Mg2Cu (space group Fm-3m, cubic), on the lattice of Mg2Ni by DFT-LDA → elastic constant C44 4.54 GPa, Poisson's ratio (Hill average) 0.424, longitudinal speed of sound in a polycrystal 4.939 km/s, transverse speed of sound in a polycrystal 1.797 km/s, elastic Debye temperature 232.4 K
HgCd2S2Te (space group P3m1, trigonal) by Stillinger-Weber (force field) → elastic constant C44 24.17 GPa, Poisson's ratio (Hill average) 0.294, longitudinal speed of sound in a polycrystal 3.762 km/s, transverse speed of sound in a polycrystal 2.031 km/s, elastic Debye temperature 223.5 K
Ti3GaVSe8 (space group R3m, rhombohedral) by PET-OMat-S (machine-learned potential) → elastic constant C44 26.94 GPa, Poisson's ratio (Hill average) 0.248, longitudinal speed of sound in a polycrystal 4.125 km/s, transverse speed of sound in a polycrystal 2.388 km/s, elastic Debye temperature 280.7 K
Ti2PtNiSi2 (space group R3m, rhombohedral) by PET-OMat-S+D3(BJ) (machine-learned potential) → elastic constant C44 83.14 GPa, Poisson's ratio (Hill average) 0.287, longitudinal speed of sound in a polycrystal 6.219 km/s, transverse speed of sound in a polycrystal 3.398 km/s, elastic Debye temperature 454.5 K
Ba2TlVO6 (space group R-3, rhombohedral) by PET-OMAD-S (machine-learned potential) (remark: doubtful: the cell is unstable against strain in DFT) → elastic constant C44 49.33 GPa, Poisson's ratio (Hill average) 0.416, longitudinal speed of sound in a polycrystal 4.711 km/s, transverse speed of sound in a polycrystal 1.784 km/s, elastic Debye temperature 251.1 K
PdLi8 (space group I4/mmm, tetragonal) by MACE-MPA-0 (machine-learned potential) → elastic constant C44 16.23 GPa, Poisson's ratio (Hill average) 0.325, longitudinal speed of sound in a polycrystal 4.536 km/s, transverse speed of sound in a polycrystal 2.311 km/s, elastic Debye temperature 297.8 K
Zr5N4 (space group R-3m, rhombohedral) by PET-MAD-S 1.6 (machine-learned potential) → elastic constant C44 78.15 GPa, Poisson's ratio (Hill average) 0.261, longitudinal speed of sound in a polycrystal 6.445 km/s, transverse speed of sound in a polycrystal 3.663 km/s, elastic Debye temperature 506.7 K
CdSnP2 (space group P-4m2, tetragonal) by SevenNet-l3i5 (machine-learned potential) → elastic constant C44 32.99 GPa, Poisson's ratio (Hill average) 0.295, longitudinal speed of sound in a polycrystal 4.312 km/s, transverse speed of sound in a polycrystal 2.327 km/s, elastic Debye temperature 260.1 K; vs experimental value: CdSnP2 (chalcopyrite, I-42d): Debye temperature 264 K
Ba2IrScO6 (space group Fm-3m) by DFT (PBEsol) → elastic constant C44 86.49 GPa, largest spin moment on one atom 0.917 μB, Poisson's ratio (Hill average) 0.260, longitudinal speed of sound in a polycrystal 6.139 km/s, transverse speed of sound in a polycrystal 3.496 km/s, elastic Debye temperature 488.3 K
NaAlTiSe4 (space group I-4, tetragonal) by SevenNet-l3i5+D3(BJ) (machine-learned potential) → elastic constant C44 6.71 GPa, Poisson's ratio (Hill average) 0.395, longitudinal speed of sound in a polycrystal 2.712 km/s, transverse speed of sound in a polycrystal 1.130 km/s, elastic Debye temperature 126.5 K
ScInAl2N4 (space group P3m1, trigonal) by PET-OMat-S (machine-learned potential) → elastic constant C44 66.87 GPa, Poisson's ratio (Hill average) 0.289, longitudinal speed of sound in a polycrystal 7.618 km/s, transverse speed of sound in a polycrystal 4.149 km/s, elastic Debye temperature 587.0 K
Cs3SF (space group Pm-3m, cubic) by DFT (PBEsol) → elastic constant C44 6.07 GPa, median energy of the optical transitions 5.591 eV, Poisson's ratio (Hill average) 0.298, longitudinal speed of sound in a polycrystal 2.804 km/s, transverse speed of sound in a polycrystal 1.505 km/s, elastic Debye temperature 153.3 K
L12 SnNi3 (space group Pm-3m) by DFT-LDA → elastic constant C44 116.2 GPa, Poisson's ratio (Hill average) 0.302, longitudinal speed of sound in a polycrystal 5.754 km/s, transverse speed of sound in a polycrystal 3.063 km/s, elastic Debye temperature 445.1 K
BaFeSeO6 (space group P312), on the lattice of BaFeTeO6 by PET-OMat-S+D3(BJ) (machine-learned potential) → elastic constant C44 30.55 GPa, Poisson's ratio (Hill average) 0.289, longitudinal speed of sound in a polycrystal 5.029 km/s, transverse speed of sound in a polycrystal 2.741 km/s, elastic Debye temperature 367.4 K
WCo2Zn (space group P4/mmm) by SevenNet-l3i5 (machine-learned potential) (remark: doubtful: it relaxed to a cell whose proportions differ from the given one's by over 8%) → elastic constant C44 93.42 GPa, Poisson's ratio (Hill average) 0.370, longitudinal speed of sound in a polycrystal 5.667 km/s, transverse speed of sound in a polycrystal 2.575 km/s, elastic Debye temperature 371.5 K
Ge3Si8C (space group P3m1, trigonal) by MACE-MPA-0 (machine-learned potential) → elastic constant C44 38.91 GPa, Poisson's ratio (Hill average) 0.276, Vickers hardness (empirical estimate) 6.514 GPa, longitudinal speed of sound in a polycrystal 6.554 km/s, transverse speed of sound in a polycrystal 3.647 km/s, elastic Debye temperature 450.1 K
Hf4Fe3Zn (space group P4/mmm, tetragonal) by DFT (PBEsol) → elastic constant C44 65.18 GPa, Poisson's ratio (Hill average) 0.313, longitudinal speed of sound in a polycrystal 4.531 km/s, transverse speed of sound in a polycrystal 2.366 km/s, elastic Debye temperature 316.1 K
Cs5AuO2Se (space group P4/mmm, tetragonal) by MACE-MPA-0 (machine-learned potential) → elastic constant C44 5.46 GPa, Poisson's ratio (Hill average) 0.292, longitudinal speed of sound in a polycrystal 2.467 km/s, transverse speed of sound in a polycrystal 1.336 km/s, elastic Debye temperature 131.0 K
MnSiN2 (space group P6_3/mmc, hexagonal) by hybrid DFT (HSE06) (remark: not the ground state) → elastic constant C44 168.0 GPa, largest spin moment on one atom 2.858 μB, Poisson's ratio (Hill average) 0.208, longitudinal speed of sound in a polycrystal 9.812 km/s, transverse speed of sound in a polycrystal 5.956 km/s, elastic Debye temperature 910.2 K
Ti6Ge2Si (space group P-62m, hexagonal) by PET-MAD-S 1.6 (machine-learned potential) → elastic constant C44 91.52 GPa, Poisson's ratio (Hill average) 0.248, longitudinal speed of sound in a polycrystal 6.541 km/s, transverse speed of sound in a polycrystal 3.785 km/s, elastic Debye temperature 495.0 K
Ca5Cd4Sn (space group P4/mmm) by MACE-MPA-0 (machine-learned potential) → elastic constant C44 26.01 GPa, Poisson's ratio (Hill average) 0.244, longitudinal speed of sound in a polycrystal 3.454 km/s, transverse speed of sound in a polycrystal 2.009 km/s, elastic Debye temperature 217.2 K
Fe3Pt4Cu (space group P4/mmm) by EAM (force field) → elastic constant C44 86.44 GPa, Poisson's ratio (Hill average) 0.376, longitudinal speed of sound in a polycrystal 4.165 km/s, transverse speed of sound in a polycrystal 1.855 km/s, elastic Debye temperature 266.1 K
MoNi3Cu4 (space group P-4m2, tetragonal) by PET-OMat-S (machine-learned potential) → elastic constant C44 88.54 GPa, Poisson's ratio (Hill average) 0.364, longitudinal speed of sound in a polycrystal 5.180 km/s, transverse speed of sound in a polycrystal 2.397 km/s, elastic Debye temperature 351.9 K
HfNbSi2C4 (space group P3m1, trigonal) by PET-OMat-S (machine-learned potential) → elastic constant C44 25.82 GPa, Poisson's ratio (Hill average) 0.348, longitudinal speed of sound in a polycrystal 6.461 km/s, transverse speed of sound in a polycrystal 3.120 km/s, elastic Debye temperature 445.8 K